DFT results

r2SCAN+rVV10 run on N2 adsorbed on dehydrated a-SiO2 with strained, exposed Si sites and a free OH density of 1.4 nm⁻², molecularly adsorbed at 0.69 per nm² (remark: one small patch, and a learned potential made the glass; the surface is metastable, as it has a lower form) finished: net Bader charge on the adsorbate = 0.00 e, vacuum level shift on adsorption = 0.01 eV
rev-vdW-DF2 run on RuO adsorbed on Ru(0001) already carrying 13.8 Zn adatoms per square nanometre, surface cell area 1.02 nm² finished: net Bader charge on the adsorbate = -0.84 e, work function change on adsorption = 0.14 eV, highest harmonic wavenumber of the adsorbate = 552 cm-1